Calculated properties

crystal & space group & case & method & remark & result & observed \\
\hline
rock salt scandium mononitride(001) slab & - & 9.0 Å film & HSE06 & - & calculated direct band gap 1.075 eV & bulk ScN (rock-salt, Fm-3m): smallest direct gap 2.1 eV \\
tetragonal IrNiCuAl$_{3}$(110) slab & #99 & 4.2 Å film & r2SCAN & - & DOS within ~0.2 eV of E$_{F}$ 0.462 states/eV per atom & - \\
LiSbSe2 & Cm & (010) surface, 11.2 Å film & PBE & doubtful: it includes the strain energy of another functional's geometry & surface energy 0.13 J/m2 & - \\
hexagonal osmium & #194 & neutral carbon interstitial, 36-atom cell, from the pure elements & LAK & doubtful: it includes the strain energy of another functional's geometry & E$_{f}$ 3.72 eV & - \\